DFT (r2SCAN) gives Mo at the (10-12)[1-210] symmetric tilt boundary in hexagonal close-packed Ru (1.46 solute atoms per nm²) (remark: this method missed its lab check) a solute segregation energy from its most stable site in bulk Ru to the most favourable segregation site (negative for exothermic segregation) of -0.26 eV.